Computed values

Within RPBE//rev-vdW-DF2, the process that consumes TaF5(g) and 5 AlI3(g) and evolves 5 AlFI2(g) and 5/2 I2(g) per atom of solid tantalum deposited (remark: this method missed its lab check, putting depositions too far uphill) is found to have an electronic reaction energy of 4.06 eV, a reaction free energy with each gas at 1 bar (200 °C) of 2.93 eV, a reaction free energy with each gas at 1 bar (300 °C) of 2.70 eV and a reaction free energy with each gas at 1 bar (400 °C) of 2.48 eV.

the reaction 1/2 Ir(s) + H2O2(g) → 1/2 IrO2(s) + H2O(g) was studied in r2SCAN+rVV10//rev-vdW-DF2 (remark: not checked against measurements), where its electronic reaction energy equals -2.63 eV, its reaction free energy with each gas at 1 bar (200 °C) equals -2.50 eV, its reaction free energy with each gas at 1 bar (300 °C) equals -2.47 eV and its reaction free energy with each gas at 1 bar (400 °C) equals -2.43 eV.

the reaction Co(CO)3(NO)(g) + 2 SiH4(g) → CoSi2(s) + 3 CO(g) + 3/2 H2(g) + NH3(g) + H2O(g) was studied in optB88-vdW//rev-vdW-DF2 (remark: this method missed its lab check, putting depositions too far uphill), where its electronic reaction energy equals -1.81 eV, its reaction free energy with each gas at 1 bar (200 °C) equals -3.70 eV, its reaction free energy with each gas at 1 bar (300 °C) equals -4.13 eV and its reaction free energy with each gas at 1 bar (400 °C) equals -4.56 eV.

Within rev-vdW-DF2, the reaction Mo(CH2CHCH2)Cp(CO)2(g) + 18 H2O(g) → Mo(s) + 10 CO2(g) + 23 H2(g) (remark: this method missed its lab check, putting depositions too far uphill) is found to have an electronic reaction energy of 7.34 eV, a reaction free energy with each gas at 1 bar (200 °C) of -3.67 eV, a reaction free energy with each gas at 1 bar (300 °C) of -5.13 eV and a reaction free energy with each gas at 1 bar (400 °C) of -6.64 eV.

Within RPBE//rev-vdW-DF2, TiSi(s) formation via TiBr4(g) + 3/2 Si2H6(g) → TiSi(s) + 2 SiBr2(g) + 9/2 H2(g) (remark: this method missed its lab check, putting depositions too far uphill) is found to have an electronic reaction energy of 2.82 eV, a reaction free energy with each gas at 1 bar (200 °C) of 0.34 eV, a reaction free energy with each gas at 1 bar (300 °C) of -0.12 eV and a reaction free energy with each gas at 1 bar (400 °C) of -0.59 eV.

Within rev-vdW-DF2, the reaction 1/2 RuSi(s) + SiH3N(CH3)2(g) → 1/4 Ru2Si3(s) + 1/4 Si3N4(s) + 1/2 H2(g) + 2 CH4(g) (remark: not checked against measurements) is found to have an electronic reaction energy of -3.24 eV, a reaction free energy with each gas at 1 bar (200 °C) of -3.90 eV, a reaction free energy with each gas at 1 bar (300 °C) of -4.04 eV and a reaction free energy with each gas at 1 bar (400 °C) of -4.17 eV.

the reaction Ir(C2H4)2Cp(g) + 5/2 HCHO(g) → Ir(s) + 9/2 C2H4(g) + 5/2 CO(g) was studied in rev-vdW-DF2 (remark: this method missed its lab check, putting depositions too far uphill), where its electronic reaction energy equals 0.84 eV, its reaction free energy with each gas at 1 bar (200 °C) equals -2.04 eV, its reaction free energy with each gas at 1 bar (300 °C) equals -2.60 eV and its reaction free energy with each gas at 1 bar (400 °C) equals -3.15 eV.

Within RPBE//rev-vdW-DF2, the reaction RhH(PF3)4(g) + 23/2 CH3CH(CH3)OH(g) → Rh(s) + 23/2 CH3C(CH3)O(g) + 4 PH3(g) + 12 HF(g) (remark: this method missed its lab check, putting depositions too far uphill) is found to have an electronic reaction energy of 12.38 eV, a reaction free energy with each gas at 1 bar (200 °C) of -1.26 eV, a reaction free energy with each gas at 1 bar (300 °C) of -3.67 eV and a reaction free energy with each gas at 1 bar (400 °C) of -6.09 eV.

Within r2SCAN+rVV10//rev-vdW-DF2, the reaction 6 Al(N(CH3)2)3(g) + 1/2 [ScI3]2(g) → Al3Sc(s) + 3 AlI(g) + 18 CH3NCH2(g) + 9 H2(g) (remark: this method missed its lab check, putting depositions too far uphill) is found to have an electronic reaction energy of 34.39 eV, a reaction free energy with each gas at 1 bar (200 °C) of 14.15 eV, a reaction free energy with each gas at 1 bar (300 °C) of 10.63 eV and a reaction free energy with each gas at 1 bar (400 °C) of 7.08 eV.

the reaction Ti(C6H6)2(g) + 2 SiH3CH3(g) → TiSi2(s) + 7/3 C6H6(g) + 5 H2(g) was studied in r2SCAN+rVV10//rev-vdW-DF2 (remark: this method missed its lab check, putting depositions too far uphill), where its electronic reaction energy equals 0.10 eV, its reaction free energy with each gas at 1 bar (200 °C) equals -2.50 eV, its reaction free energy with each gas at 1 bar (300 °C) equals -2.96 eV and its reaction free energy with each gas at 1 bar (400 °C) equals -3.42 eV.

Within r2SCAN+rVV10//rev-vdW-DF2, the reaction Ta((CH3)3CN)(N(CH3)2)3(g) + 2 SiH2I2(g) → TaSi2(s) + CH3C(CH2)CH3(g) + 2 CH3NCH2(g) + 2 HCN(g) + 7/2 H2(g) + 4 HI(g) (remark: this method missed its lab check, putting depositions too far uphill) is found to have an electronic reaction energy of 9.98 eV, a reaction free energy with each gas at 1 bar (200 °C) of 2.48 eV, a reaction free energy with each gas at 1 bar (300 °C) of 1.18 eV and a reaction free energy with each gas at 1 bar (400 °C) of -0.13 eV.

Within rev-vdW-DF2, the reaction TaBr5(g) + 7/3 [AlCl3]2(g) + 7 H2(g) → Al3Ta(s) + 5/3 AlBr3(g) + 14 HCl(g) (remark: this method missed its lab check, putting depositions too far uphill) is found to have an electronic reaction energy of 14.63 eV, a reaction free energy with each gas at 1 bar (200 °C) of 10.73 eV, a reaction free energy with each gas at 1 bar (300 °C) of 9.94 eV and a reaction free energy with each gas at 1 bar (400 °C) of 9.16 eV.

Within optB88-vdW//rev-vdW-DF2, the reaction Ni(iPr-dad)2(g) + 2 SiH4(g) → NiSi2(s) + 4 CH3CN(g) + 4 C2H4(g) + 6 H2(g) (iPr-dad: 1,4-diisopropyl-1,4-diazabutadiene) (remark: this method missed its lab check, putting depositions too far uphill) is found to have an electronic reaction energy of 5.94 eV, a reaction free energy with each gas at 1 bar (200 °C) of -3.23 eV, a reaction free energy with each gas at 1 bar (300 °C) of -4.88 eV and a reaction free energy with each gas at 1 bar (400 °C) of -6.54 eV.

Within r2SCAN+rVV10//rev-vdW-DF2, the reaction MoH2Cp2(g) + 2 SiH3CH3(g) → MoSi2(s) + 6 C2H2(g) + 6 H2(g) (remark: this method missed its lab check, putting depositions too far uphill) is found to have an electronic reaction energy of 13.93 eV, a reaction free energy with each gas at 1 bar (200 °C) of 6.90 eV, a reaction free energy with each gas at 1 bar (300 °C) of 5.64 eV and a reaction free energy with each gas at 1 bar (400 °C) of 4.37 eV.

Within r2SCAN+rVV10//rev-vdW-DF2, the reaction Ru(EtCp)2(g) + 4 chd(g) → Ru(s) + 19/3 C6H6(g) + 6 H2(g) (chd: 1,3-cyclohexadiene) (remark: this method missed its lab check, putting depositions too far uphill) is found to have an electronic reaction energy of 0.60 eV, a reaction free energy with each gas at 1 bar (200 °C) of -4.88 eV, a reaction free energy with each gas at 1 bar (300 °C) of -5.76 eV and a reaction free energy with each gas at 1 bar (400 °C) of -6.66 eV.

the reaction 2 Co(iPr-dad)2(g) + 9 AlH3(N(CH3)3)(g) → Co2Al9(s) + 9 N(CH3)3(g) + 12 C2H4(g) + 8 HCN(g) + 35/2 H2(g) (iPr-dad: 1,4-diisopropyl-1,4-diazabutadiene) was studied in rev-vdW-DF2 (remark: this method missed its lab check, putting depositions too far uphill), where its electronic reaction energy equals 18.38 eV, its reaction free energy with each gas at 1 bar (200 °C) equals -8.82 eV, its reaction free energy with each gas at 1 bar (300 °C) equals -13.84 eV and its reaction free energy with each gas at 1 bar (400 °C) equals -18.86 eV.